Computed values

- Mo1 P1 (P-6m2), unsupported (11-20) film with a thickness of 1.13 nm, made, 7 atomic layers thick, top surface covered by an ordered oxygen overlayer at 5.6 atoms nm⁻²: r2SCAN (remark: magnetic here, unlike the bulk, perhaps spuriously) height of O above the film's highest atom 1.36 Å, shortest distance from adsorbed O to Mo 1.68 Å